DFT results

Compound & Case & Functional & Remark & log10 of the net rate per site in s⁻¹ at 150 °C, ignoring competing reactions & log10 of the net rate per site in s⁻¹ at 250 °C, ignoring competing reactions & log10 of the net rate per site in s⁻¹ at 350 °C, ignoring competing reactions \\
\hline
pristine W(110) & reaction Hf(NMe2)4 → Hf(NMe2)3* + NMe2* (Hf(NMe2)4 = tetrakis(dimethylamido)hafnium) at a full inhibitor layer of (dimethylamino)trimethylsilane (bound by SiMe3(NMe2) → SiC5H14N* + ½ H2; 2.0 per nm²), 1.48 nm² cell, gas at 10 Pa & transition-state theory on r²SCAN+rVV10 & not checked against measurements; an unconfirmed saddle; other bonds change too; the inhibitors move aside, over an unknown barrier; the product can fall back, so it assumes a further step that takes 1 s; with estimated vibrations & -28.0 & -26.4 & -25.3 \\